Calculated properties

When ZnRh7 (Fm-3m) is calculated with GGA-PBEsol, the frequency of the lowest Γ-point optical mode (negative values denote imaginary frequencies) is 115.9 cm⁻¹.
We ran GGA-PBEsol on La3Sn4Ge2 (C2/m) and found that its frequency of the lowest Γ-point optical mode (negative values denote imaginary frequencies) is 53.73 cm⁻¹.
We ran r2SCAN meta-GGA on RhCu5 (P2/m) and found that its frequency of the lowest Γ-point optical mode (negative values denote imaginary frequencies) is 84.50 cm⁻¹.
We ran PET-OMat-S (machine-learned potential) on Hg4AgCuAl2 (R-3m) and found that its frequency of the lowest Γ-point optical mode (negative values denote imaginary frequencies) is -33.53 cm⁻¹.
We ran PET-OMat-S (machine-learned potential) on MgSc2Se4 (P-42m) and found that its frequency of the lowest Γ-point optical mode (negative values denote imaginary frequencies) is 66.50 cm⁻¹.
We ran PET-OMat-S (machine-learned potential) on CoPd7B4 (Amm2) and found that its frequency of the lowest Γ-point optical mode (negative values denote imaginary frequencies) is -87.06 cm⁻¹.
We ran SevenNet-0 (machine-learned potential) on Cs2RhCl5 (P4/mmm) and found that its frequency of the lowest Γ-point optical mode (negative values denote imaginary frequencies) is 35.82 cm⁻¹.
When Mo4V (I4/m) is calculated with PET-OMat-S (machine-learned potential), the frequency of the lowest Γ-point optical mode (negative values denote imaginary frequencies) is 172.2 cm⁻¹.
When C12H10N2Te2 (P1) is calculated with r²SCAN+D3(BJ), the frequency of the lowest Γ-point optical mode (negative values denote imaginary frequencies) is 35.65 cm⁻¹.
When CuAuBiSn2 (P3m1) is calculated with PET-OMat-S (machine-learned potential), the frequency of the lowest Γ-point optical mode (negative values denote imaginary frequencies) is 42.39 cm⁻¹.
When MgScPt4Ga2 (Amm2) is calculated with PET-OMAD-S (machine-learned potential), the frequency of the lowest Γ-point optical mode (negative values denote imaginary frequencies) is 61.95 cm⁻¹.
We ran EAM (force field) on PdAu4 (Immm) and found that its frequency of the lowest Γ-point optical mode (negative values denote imaginary frequencies) is 43.25 cm⁻¹.